Computed values

orthorhombic Ga2ZnY in Cmcm | r2SCAN meta-GGA | electronic DOS at the Fermi energy: 0.35 per eV per atom